Formula & Space group & Case & Theory & Remark & Result \\
\hline
(101) surface of α-cristobalite SiO$_{2}$ with a single-silanol density of 4.9 nm⁻² & - & etch step (*O)3SiCl + HF(g) + H2O(g) → (*O)2SiClF + *OH + H2O(g) (HF breaking the Si-O back bond, with H2O as the proton's relay), 1.63 nm² surface cell & HSE06-D3(BJ)//r2SCAN+rVV10 with a CCSD(T) cluster correction & not checked against measurements; a better way to the gas may need less & desorption energy of the gaseous product 0.42 eV \\
diamond-cubic Ge & - & substitutional Mn dopant (MnGe), μ$_{tot}$(q = -1) = 4 μB, μ$_{tot}$(q = -2) = 5 μB & DFT-HSE06 & from an extrapolated curve; such barriers missed their lab check, and real ones can be far lower & classical capture barrier from the configuration-coordinate curves (hole capture at charge -2) 0.72 eV \\
Zn at the Σ5 (001) twist grain boundary in bcc Mo & - & 1 solute atom per 0.99 nm² & DFT-r2SCAN & this method missed its lab check & segregation energy from a substitutional site in bulk Mo (negative if bound) (most stable site) -0.56 eV \\
hexagonal La$_{2}$O$_{3}$ & P$\bar{3}$m1, no. 164 & substitutional Mn on the La site (MnLa), lowest formation energy configuration for each q & DFT-r2SCAN & not checked against measurements & transition level above valence band (+2/0) 1.21 eV; pressure coefficient of the transition level's height above the valence band (+2/0) -29 meV/GPa; pressure coefficient of the transition level's depth below the conduction band (+2/0) 31 meV/GPa \\
Al(CH$_{3}$)$_{3}$(ads) on θ-CuAl$_{2}$(001) (Al-term., 21.9 Cu/nm² preadsorbed) & - & surface cell area 1.46 nm² & rev-vdW-DF2 & the surface itself rearranges; the layer rearranges into a lower form than its reference; an adsorbed state may be short-lived; the layer has a lower arrangement that the search missed; the layer is metastable & shortest bond from adsorbate Al to surface Cu 2.44 Å; shortest bond from adsorbate C to surface Cu 2.14 Å; longest Al-C bond length within the adsorbate 2.11 Å \\
amorphous In-Ga-Zn oxide (In:Ga:Zn = 3:1:1) & - & In atom (bonded to 6 O; 2.79 Å from the defect) at interstitial H (charge +1; as a hydroxyl; nearest metals In at 2.6 Å, Zn at 2.7 Å, In at 2.7 Å, Ga at 2.7 Å and In at 2.8 Å) & DFT-r2SCAN & such values missed their lab check, which had only other elements; a learned potential made the glass & quadrupole coupling C_Q of ¹¹⁵In -92 MHz; field-gradient asymmetry η 0.62 \\
the aqueous cleavage of the Si-N bond of Si(NH2)2F-NHSiH3 (a cluster model of silicon nitride) by HF & - & 4 further explicit waters, etchant at 1 mol/L, associative path & PBE0-D3(BJ)/SMD//B3LYP-D4 & this method missed its lab check; a structure keeps a stray imaginary mode; the vibrations don't confirm a saddle & Gibbs energy of the fifth transition state relative to the separated reactants (H transfer, 25 °C) -24.0 kJ/mol \\
HCN* dissociation to CN* and H* on Mo/Si-terminated t-MoSi$_{2}$(110) & - & - & harmonic transition-state theory on optB88-vdW//rev-vdW-DF2 & the same calculation in rev-vdW-DF2 missed its lab check on barriers; a much lower path may exist & log10 of the forward rate constant in s⁻¹ (200 °C) -1.4; log10 of the forward rate constant in s⁻¹ (300 °C) 1.4; log10 of the forward rate constant in s⁻¹ (400 °C) 3.3; log10 of the backward rate constant in s⁻¹ (300 °C, per site at unit coverages) 7.4; log10 of the reaction probability per collision from the gas (300 °C) 0.0 \\
bare cubic TaN(100), distorted & - & surface Ta atom (bonded to 5 N, and to N of the adsorbate; 0.5 Å below the adsorbate-free surface's top heavy atom) beside reacted SiMe3(NMe2) (split into C3H9Si (on N) and C2H6N (on Ta)), coverage 0.65 per nm² & PBEsol ΔSCF on r2SCAN+rVV10 geometries & its lab check passed, but had no case like this; the thin slab distorts; the surface is metastable, as it has a lower form; the slab is probably too thin, so it may be 0.4 eV off; other products may be lower & core-level Ta 4f7/2 binding-energy shift (relative to the substrate's own line) -0.22 eV \\
one Pt atom on defect-free freestanding single-layer 1T-HfSe$_{2}$ & - & - & HSE06+rVV10 on r2SCAN+rVV10 geometries & not checked against measurements & barrier to pass through the sheet from where it lands 1.43 eV \\
non-polar orthorhombic (Pbcn) HfO2 & - & clamped to the polar phase's (011) plane at +3% biaxial strain, in its own lowest orientation & DFT-r2SCAN & not checked against measurements & shortest edge of the pseudocubic cell 4.802 Å; middle edge of the pseudocubic cell 5.404 Å; longest edge of the pseudocubic cell 5.682 Å \\
a-Al$_{2}$O$_{3}$ with an OH site density of 7.2 sites/nm² & - & reaction O-H* + MoO2Cl2 → O-MoO2Cl* + HCl at a full inhibitor layer of chlorotrimethylsilane (bound by SiMe3Cl + H* → SiC3H9* + HCl; 2.7 per nm²), 1.11 nm² supercell, gas pressure 10 Pa & transition-state theory on optB88-vdW//r2SCAN+rVV10 & not checked against measurements; one patch of a glass that a learned potential made; the slab has a lower form; with estimated vibrations & log10 of the net rate per site in s⁻¹, ignoring competing reactions (250 °C) -2.3; log10 of the net rate per site in s⁻¹, ignoring competing reactions (400 °C) -2.1; log10 of the net rate per site in s⁻¹, ignoring competing reactions (550 °C) -1.9 \\